CHCHCHC(CH)CHC adsorbed on the Ru(0001) surface precovered with 2.0 × 10^14 CN/cm² (1.02 nm² cell) was studied in rev-vdW-DF2, where its shortest C–Ru bond length between adsorbate and surface equals 1.96 Å, its shortest H–Ru bond length between adsorbate and surface equals 1.99 Å, its largest C-C bond length inside the adsorbate equals 1.48 Å and its r(C–H) within the adsorbate equals 1.16 Å.